Computed values

Within ωB97X-D3(BJ), the gas-phase protolysis TiHF3 + H2 → TiH2F2 + HF is found to have an interatomic distance R(Ti-H) of the newly created bond in the first product of 1.68 Å, a Mayer bond index for the Ti-H bond formed in the first product of 0.97, a first product's Hirshfeld charge on titanium of 0.68 e, a length of the newly formed H–F bond in the second product of 0.93 Å and a Mayer bond order between the newly bonded H and F atoms in the second product of 0.97.